Calculated properties

At the DFT (r2SCAN) level, PdGe2 (Pnnm) shows a colour CIELAB (L*) of 78, a colour CIELAB (a*) of -2, a colour CIELAB (b*) of -4 and a colour CIELAB (C*) of 4.

According to DFT (r2SCAN), Ga6RuNi5 (Cmmm) has a colour CIELAB (L*) of 73, a colour CIELAB (a*) of 4, a colour CIELAB (b*) of 4 and a colour CIELAB (C*) of 6.

At the DFT (r2SCAN) level, RhPdPtSn (Pmmm) shows a colour CIELAB (L*) of 82, a colour CIELAB (a*) of 0.00, a colour CIELAB (b*) of 2 and a colour CIELAB (C*) of 2.

At the DFT (r2SCAN) level, YPtZn4 (Cmcm) shows a colour CIELAB (L*) of 87, a colour CIELAB (a*) of -1, a colour CIELAB (b*) of 10 and a colour CIELAB (C*) of 10.

According to DFT (r2SCAN), Ga2Zr5Si2 (Cmce) has a colour CIELAB (L*) of 76, a colour CIELAB (a*) of 0.00, a colour CIELAB (b*) of 2 and a colour CIELAB (C*) of 2.

At the DFT (r2SCAN) level, Sm5Ga3 (P4/ncc) shows a colour CIELAB (L*) of 76, a colour CIELAB (a*) of 7, a colour CIELAB (b*) of 9 and a colour CIELAB (C*) of 11.

According to DFT (r2SCAN), Cu2IrNi (C2/m) has a colour CIELAB (L*) of 84, a colour CIELAB (a*) of 0.00, a colour CIELAB (b*) of 3 and a colour CIELAB (C*) of 3.

At the DFT (r2SCAN) level, Pd6Mg2BP (P-1) shows a colour CIELAB (L*) of 77, a colour CIELAB (a*) of 0.00, a colour CIELAB (b*) of 2 and a colour CIELAB (C*) of 2.

According to DFT (r2SCAN), Ce3B2N4 (Immm) has a colour CIELAB (L*) of 67, a colour CIELAB (a*) of -4, a colour CIELAB (b*) of 4 and a colour CIELAB (C*) of 6.

At the DFT (r2SCAN) level, Ag8BaAs4 (I4/m) shows a colour CIELAB (L*) of 71, a colour CIELAB (a*) of -1, a colour CIELAB (b*) of -1 and a colour CIELAB (C*) of 2.

According to DFT (r2SCAN), IrNi2Nb (Cmcm) has a colour CIELAB (L*) of 83, a colour CIELAB (a*) of 1, a colour CIELAB (b*) of -1 and a colour CIELAB (C*) of 2.

According to DFT (r2SCAN), PtScP (P-62m) has a colour CIELAB (L*) of 74, a colour CIELAB (a*) of -2, a colour CIELAB (b*) of 1 and a colour CIELAB (C*) of 2.

According to DFT (r2SCAN), Al4GaPt3Sr2 (P-4m2) has a colour CIELAB (L*) of 87, a colour CIELAB (a*) of -2, a colour CIELAB (b*) of 7 and a colour CIELAB (C*) of 7.

According to DFT (r2SCAN), Al2YLa2 (P4/mbm) has a colour CIELAB (L*) of 76, a colour CIELAB (a*) of -2, a colour CIELAB (b*) of -4 and a colour CIELAB (C*) of 4.

At the DFT (r2SCAN) level, PtY5Se4 (I4/mmm) shows a colour CIELAB (L*) of 61, a colour CIELAB (a*) of 6, a colour CIELAB (b*) of 19 and a colour CIELAB (C*) of 19.

According to DFT (r2SCAN), AuGe5Se4 (I4/mmm) has a colour CIELAB (L*) of 88, a colour CIELAB (a*) of -2, a colour CIELAB (b*) of 3 and a colour CIELAB (C*) of 3.

According to DFT (r2SCAN), Zr8O3N (C2/m) has a colour CIELAB (L*) of 76, a colour CIELAB (a*) of 0.00, a colour CIELAB (b*) of 5 and a colour CIELAB (C*) of 5.

According to DFT (r2SCAN), Sc4Pd3Ag (P4/mmm) has a colour CIELAB (L*) of 70, a colour CIELAB (a*) of 11, a colour CIELAB (b*) of 26 and a colour CIELAB (C*) of 28.

At the DFT (r2SCAN) level, PtV6Ge (Pm-3) shows a colour CIELAB (L*) of 85, a colour CIELAB (a*) of 1, a colour CIELAB (b*) of 4 and a colour CIELAB (C*) of 4.

According to DFT (r2SCAN), Rh12SrSi6 (R-3m) has a colour CIELAB (L*) of 76, a colour CIELAB (a*) of 0.00, a colour CIELAB (b*) of 3 and a colour CIELAB (C*) of 3.

At the DFT (r2SCAN) level, Rh6BaGe4 (P-6m2) shows a colour CIELAB (L*) of 78, a colour CIELAB (a*) of 1, a colour CIELAB (b*) of 5 and a colour CIELAB (C*) of 5.

According to DFT (r2SCAN), GaIrNi2 (P4/mmm) has a colour CIELAB (L*) of 81, a colour CIELAB (a*) of -3, a colour CIELAB (b*) of 0.00 and a colour CIELAB (C*) of 3.

At the DFT (r2SCAN) level, ordered In0.2Ga0.6Al0.2 (C2/m) shows a colour CIELAB (L*) of 94, a colour CIELAB (a*) of 0.00, a colour CIELAB (b*) of -1 and a colour CIELAB (C*) of 1.

According to DFT (r2SCAN), CoFeTaSc (F-43m) has a colour CIELAB (L*) of 78, a colour CIELAB (a*) of 0.00, a colour CIELAB (b*) of 0.00 and a colour CIELAB (C*) of 0.00.

At the DFT (r2SCAN) level, Ga2CdLi8 (R-3m) shows a colour CIELAB (L*) of 92, a colour CIELAB (a*) of -13, a colour CIELAB (b*) of 47 and a colour CIELAB (C*) of 49.

At the DFT (r2SCAN) level, Ag2Pt15La2 (R-3m) shows a colour CIELAB (L*) of 81, a colour CIELAB (a*) of 1, a colour CIELAB (b*) of 1 and a colour CIELAB (C*) of 2.

At the DFT (r2SCAN) level, Hg5Cs2 (C2/m) shows a colour CIELAB (L*) of 64, a colour CIELAB (a*) of -2, a colour CIELAB (b*) of -2 and a colour CIELAB (C*) of 3.

According to DFT (r2SCAN), Pt3PdGe2 (Pmc21) has a colour CIELAB (L*) of 78, a colour CIELAB (a*) of 0.00, a colour CIELAB (b*) of 4 and a colour CIELAB (C*) of 4.

At the r²SCAN+U level, PdCuO2 (Pmmm) shows a colour CIELAB (L*) of 64, a colour CIELAB (a*) of -1, a colour CIELAB (b*) of 13 and a colour CIELAB (C*) of 13.

At the DFT (r2SCAN) level, Sr4AgZn (P4/mmm) shows a colour CIELAB (L*) of 86, a colour CIELAB (a*) of -6, a colour CIELAB (b*) of 22 and a colour CIELAB (C*) of 23.

According to DFT (r2SCAN), Ir2Mg9Sr (I41/amd) has a colour CIELAB (L*) of 84, a colour CIELAB (a*) of 0.00, a colour CIELAB (b*) of 0.00 and a colour CIELAB (C*) of 0.00.

At the DFT (r2SCAN) level, InMnNi2 (I4/mmm) shows a colour CIELAB (L*) of 76, a colour CIELAB (a*) of -4, a colour CIELAB (b*) of 13 and a colour CIELAB (C*) of 14.